| Compound | Space group | Functional | Plasma energy [eV] | r.m.s. Fermi speed [×10⁵ m/s] | Interconnect figure of merit ρλ [×10⁻¹⁶ Ω m²] | ωp,min [eV] | Maximum plasma energy ħω_p [eV] | Figure of merit ρλ along the optimal transport axis [×10⁻¹⁶ Ω m²] |
|---|---|---|---|---|---|---|---|---|
| Y₂Ni₄GeSi₃ | P4̄m2 | DFT-r2SCAN | 4.92 | 5.27 | 11.1 | 3.92 | 5.35 | 9.32 |